Calculated properties

[PBE] tetragonal Al1 Ga1 In2 N4 (I4̄, no. 82), Si incorporated on the Ga sublattice, on 1 of 4 sublattice sites: lattice parameter along the a axis = 4.778 Å, c = 9.291 Å, doped-site bond distance d_avg, averaged over the 4 nearest neighbours = 1.796 Å, relative change in volume per atom = -0.797 %